Simulation summary

SCAN+rVV10 run on CaMgPF [P4/nmm] finished: ΔEf = -2.24 eV atom⁻¹
MS1 run on GdLiS₂ [R3̄m] (remark: doubtful: it includes the strain energy of another functional's geometry) finished: ΔEf = -1.93 eV atom⁻¹
MACE-MPA-0 (machine-learned potential) run on CaMgAg₂Au₃ [C2] finished: ΔEf = -0.47 eV atom⁻¹
rVV10 run on PSe₂ [R3̄m] finished: ΔEf = 0.09 eV atom⁻¹
PET-MAD-S 1.6 (machine-learned potential) run on IrSn2 [Fm-3m] finished: ΔEf = -0.29 eV atom⁻¹
r2SCAN+rVV10 run on ordered NiGe₀.₄Si₀.₆ [P2/m] (remark: doubtful: it includes the strain energy of another functional's geometry) finished: ΔEf = -0.19 eV atom⁻¹
PET-OMat-S (machine-learned potential) run on Mo₂Co₃Pt₂Ni [I4̄m2] finished: ΔEf = -0.09 eV atom⁻¹
DFT (PBEsol) run on NiAl₂ [Fm3̄m] finished: ΔEf = -0.44 eV atom⁻¹
DFT-LDA run on ordered YTe₀.₅S₀.₅ [R3m] finished: ΔEf = -1.92 eV atom⁻¹
r2SCAN+D3(BJ) run on PS₃F [Pc] finished: ΔEf = -0.80 eV atom⁻¹
rev-vdW-DF2 run on Zr₃Se₄Te₂ [C2/m] finished: ΔEf = -1.20 eV atom⁻¹
DFT (PBEsol) run on BaTiAs₂ [Cmcm] finished: ΔEf = -0.95 eV atom⁻¹
DFT-LDA run on C₇H₆N₄Te₃ [P1̄] (remark: doubtful: it includes the strain energy of another functional's geometry) finished: ΔEf = 0.12 eV atom⁻¹
OFR2 run on Au₃Sn [Fm3̄m] finished: ΔEf = 0.00 eV atom⁻¹
rSCAN run on HfCrRuAl [F-43m] (remark: doubtful: it includes the strain energy of another functional's geometry) finished: ΔEf = -0.59 eV atom⁻¹
OFR2 run on MoPt₇ [I4/mmm] (remark: doubtful: it includes the strain energy of another functional's geometry) finished: ΔEf = -0.15 eV atom⁻¹
AM05 run on Al2SeS [P2/m] finished: ΔEf = -0.63 eV atom⁻¹
HSE06 hybrid DFT run on CaCuAuGeS₄ [C2] (remark: doubtful: it includes the strain energy of another functional's geometry) finished: ΔEf = -0.74 eV atom⁻¹
SG4 run on Pt₂ZrS₃Te₃ [P3m1] (remark: doubtful: it includes the strain energy of another functional's geometry) finished: ΔEf = -0.59 eV atom⁻¹
DFT-LDA run on AuGe₄ [P3₁21] (remark: doubtful: it includes the strain energy of another functional's geometry) finished: ΔEf = 0.17 eV atom⁻¹
DFT (PBEsol) run on CoNiAl₂ [Amm2] finished: ΔEf = -0.38 eV atom⁻¹
r2SCAN meta-GGA run on Nb₂Ti₂BiSb [I4mm] finished: ΔEf = -0.15 eV atom⁻¹
MACE-MPA-0 (machine-learned potential) run on RuPt₂AgAu₄ [R3̄m] finished: ΔEf = 0.21 eV atom⁻¹
r2SCAN meta-GGA run on ordered Ti₁.₅Zr₀.₅BiP [P6̄m2], ordered, space group P3m1, 23% unlike pairs (remark: doubtful: a label or description may not fit the structure that was computed) finished: ΔEf = -0.92 eV atom⁻¹